Calculated properties

DFT-r2SCAN predicts that Pb_{Cu} in wurtz-stannite Cu2HgSiSe4 (1 in 8) has a unit-cell parameter a of 8.202 Å, a b of 6.931 Å, a lattice parameter c of 6.652 Å, an average distance from the impurity site to the 4 nearest atoms of 2.904 Å and a ΔV_atom/V_atom of 4.898 %.
DFT-r2SCAN predicts that Ag_{Cu} (site 1 of 2) in intermetallic Hf2Cu3Ga in Fmmm (5.56% Ag) (remark: doubtful: the cells may differ in a second way, such as a distortion that only some of them made, so their differences needn't come from the stated change) has a unit-cell parameter a of 6.038 Å, a b of 8.456 Å, a lattice parameter c of 14.69 Å, an average distance from the impurity site to the 3 nearest atoms of 2.515 Å and a ΔV_atom/V_atom of 0.897 %.
DFT-r2SCAN predicts that Mn_{Ag} (site 2 of 2) in BaAg2SnS3Se in P1 (1 in 8) has a unit-cell parameter a of 6.437 Å, a b of 6.516 Å, a lattice parameter c of 6.582 Å, an average distance from the impurity site to the 5 nearest atoms of 2.665 Å and a ΔV_atom/V_atom of -0.515 %.
DFT-r2SCAN predicts that Zn_{Mn} (next to 4 Co and 4 Mn) in intermetallic Mn2CoAl in F-43m (1 in 16) has a unit-cell parameter a of 5.893 Å, an average distance from the impurity site to the 8 nearest atoms of 2.499 Å and a ΔV_atom/V_atom of -0.702 %.
DFT-r2SCAN gives Ti_{Sc} (site 2 of 3) in intermetallic Sc5PtAu4 in P4/mmm (1 in 20) (remark: doubtful: the k-mesh, or the interpolation on it, may be too coarse) a unit-cell parameter a of 3.356 Å and a lattice parameter c of 16.80 Å.
DFT-PBEsol gives V4SbSe8 in I-4m2 a unit-cell parameter a of 7.225 Å and a lattice parameter c of 10.22 Å.
DFT-HSE06 predicts that Rb2NiH4 (rubidium nickel hydride) in I4/mmm has a unit-cell parameter a of 6.003 Å, a lattice parameter c of 7.826 Å, a crystallographic density Dx of 2.751 g/cm³, a mean nearest-neighbour (NN) spacing of 1.939 Å and a separation of the closest pair of atoms of 1.537 Å.
DFT-r2SCAN gives Ga_{Pd} in CsCl-type PdAl (6.25% Ga) a unit-cell parameter a of 3.057 Å, an average distance from the impurity site to the 8 nearest atoms of 2.707 Å and a ΔV_atom/V_atom of 0.524 %.
DFT-r2SCAN predicts that Cu_{Zn} (site 2 of 2) in HgZn2Te3 (mercury zinc telluride) in Cc (1 in 12) has a unit-cell parameter a of 7.650 Å, a b of 13.23 Å, a lattice parameter c of 7.647 Å, an average distance from the impurity site to the 4 nearest atoms of 2.572 Å and a ΔV_atom/V_atom of -0.850 %.
DFT-r2SCAN gives Si_{Al} (site 1 of 2) in GaAlP2 (gallium aluminum phosphide) in Pmm2 (16.7% Si) a unit-cell parameter a of 3.857 Å, a b of 11.62 Å, a lattice parameter c of 5.402 Å, an average distance from the impurity site to the 4 nearest atoms of 2.291 Å and a ΔV_atom/V_atom of -1.129 %.
DFT-r2SCAN gives a vanadium substitutional on Ta (next to 7 Mo and 7 Ta) in intermetallic Ta3Mo2 in R-3m (1 in 21) a unit-cell parameter a of 4.518 Å, a lattice parameter c of 14.26 Å, an average distance from the impurity site to the 14 nearest atoms of 2.963 Å and a ΔV_atom/V_atom of -0.709 %.
DFT-r2SCAN gives InGa2AlP4 (indium gallium aluminum phosphide) in P3m1 a unit-cell parameter a of 3.924 Å and a lattice parameter c of 12.98 Å.
DFT-r2SCAN gives Ru2Si (ruthenium silicide) in C2/m a unit-cell parameter a of 10.11 Å, a b of 2.833 Å, a lattice parameter c of 5.633 Å, a crystallographic density Dx of 9.844 g/cm³, a mean nearest-neighbour (NN) spacing of 2.409 Å and a lattice angle β of the conventional cell of 105.7 °. In experiments on Ru2Si (orthorhombic, Pnma), the density is 9.75 g/cm³.
DFT-r2SCAN predicts that In6P3AsSb2 in Pm has a unit-cell parameter a of 7.545 Å, a b of 4.353 Å and a lattice parameter c of 10.66 Å.
DFT-HSE06 predicts that Sr2Bi2O2S3 in C2/m has a unit-cell parameter a of 13.14 Å, a b of 3.975 Å and a lattice parameter c of 9.558 Å.
DFT-r2SCAN gives Mg_{Cd} in CdSnAsSb in Cc (1 in 8) a unit-cell parameter a of 8.996 Å, a b of 9.004 Å, a lattice parameter c of 7.626 Å, an average distance from the impurity site to the 4 nearest atoms of 2.725 Å and a ΔV_atom/V_atom of -0.201 %.
DFT-r2SCAN gives Br_{Se} in Pd3Se2 (palladium selenide) in R3 (1 in 14) a unit-cell parameter a of 6.480 Å, a lattice parameter c of 7.849 Å, an average distance from the impurity site to the 6 nearest atoms of 2.666 Å and a ΔV_atom/V_atom of 0.722 %.
DFT-HSE06 gives S_{Se} in MgIn2Se4 (magnesium indium selenide) in I-42m (5% S) a unit-cell parameter a of 5.809 Å, a lattice parameter c of 11.92 Å, an average distance from the impurity site to the 3 nearest atoms of 2.483 Å and a ΔV_atom/V_atom of -0.559 %.
DFT-HSE06 predicts that Li2PbSnS2Se2 in C2 has a unit-cell parameter a of 10.67 Å, a b of 6.841 Å and a lattice parameter c of 6.782 Å.
DFT-r2SCAN predicts that K_{Mo} (site 2 of 2) in delta-MoN in P63mc (1 in 16) has a unit-cell parameter a of 5.838 Å, a lattice parameter c of 5.627 Å, an average distance from the impurity site to the 6 nearest atoms of 2.358 Å and a ΔV_atom/V_atom of 3.111 %.
DFT-r2SCAN predicts that Ga_{Zn} (next to 4 Ta and 8 Zn) in intermetallic TaZn3 in P4/mmm (1 in 24) has a unit-cell parameter a of 2.874 Å, a lattice parameter c of 7.176 Å, an average distance from the impurity site to the 12 nearest atoms of 2.784 Å and a ΔV_atom/V_atom of 0.363 %.
DFT-PBEsol gives a (010)-oriented slab of Mn2Ag2AlS6 (manganese silver aluminum sulfide) (about 10 Å thick (on the ordered crystal's own axes)) a unit-cell parameter a of 5.818 Å, a b of 7.541 Å, a mean nearest-neighbour (NN) spacing of 2.285 Å and a thickness excluding van der Waals radii of 8.662 Å.
DFT-PBEsol predicts that a (11-20)-oriented slab of BaCdOS (about 8 Å thick (on the ordered crystal's own axes)) has a unit-cell parameter a of 7.228 Å, a b of 12.24 Å, a mean nearest-neighbour (NN) spacing of 2.262 Å and a thickness excluding van der Waals radii of 6.415 Å.
DFT-r2SCAN gives ThZn4 in I4/mmm a unit-cell parameter a of 4.254 Å, a lattice parameter c of 10.21 Å, a crystallographic density Dx of 8.869 g/cm³, a mean nearest-neighbour (NN) spacing of 2.624 Å and a separation of the closest pair of atoms of 2.424 Å. In the lab, ThZn4 (I4/mmm) shows a = 4.273, c = 10.309 Å (body-centred tetragonal).
DFT-r2SCAN gives Hf3Ta4NbC8 (hafnium tantalum niobium carbide) in Cm a unit-cell parameter a of 5.539 Å, a b of 3.198 Å and a lattice parameter c of 21.01 Å.
DFT-r2SCAN predicts that Br_{Se} in Hf6CoSe2 (hafnium cobalt selenide) in P31m (1 in 6) has a unit-cell parameter a of 7.456 Å, a lattice parameter c of 3.493 Å, an average distance from the impurity site to the 9 nearest atoms of 2.900 Å and a ΔV_atom/V_atom of 0.497 %.
DFT-r2SCAN gives Zn substituting for Ag (site 2 of 5) in SrLaAg10 in Pmmm (1 in 20) a unit-cell parameter a of 4.608 Å, a b of 5.703 Å, a lattice parameter c of 9.704 Å, an average distance from the impurity site to the 8 nearest atoms of 2.774 Å and a ΔV_atom/V_atom of -0.786 %.
DFT-r2SCAN predicts that Ge_{Al} in intermetallic RuFeAl2 in Fm-3m (1 in 16) (remark: doubtful: the cells may differ in a second way, such as a distortion that only some of them made, so their differences needn't come from the stated change) has a unit-cell parameter a of 5.893 Å, an average distance from the impurity site to the 8 nearest atoms of 2.494 Å and a ΔV_atom/V_atom of 1.140 %.
DFT-r2SCAN gives Sr_{La} in LaYO3 (lanthanum yttrium oxide) in P-6m2 (1 in 6) a unit-cell parameter a of 6.168 Å, a lattice parameter c of 3.151 Å, an average distance from the impurity site to the 6 nearest atoms of 2.498 Å and a ΔV_atom/V_atom of 0.394 %.
DFT-r2SCAN gives Ga_{Ge} in Ag2GeSiTe4 in Fmm2 (1 in 4) a unit-cell parameter a of 8.327 Å, a b of 9.768 Å, a lattice parameter c of 12.08 Å, an average distance from the impurity site to the 4 nearest atoms of 2.794 Å and a ΔV_atom/V_atom of -0.223 %.
DFT-r2SCAN gives Hg_{In} in intermetallic HfPdIn in P31m (1 in 9) a unit-cell parameter a of 7.529 Å, a lattice parameter c of 3.482 Å, an average distance from the impurity site to the 4 nearest atoms of 2.761 Å and a ΔV_atom/V_atom of -0.319 %.
DFT-r2SCAN predicts that YRhBC in P4/nmm has a unit-cell parameter a of 3.695 Å and a lattice parameter c of 7.753 Å.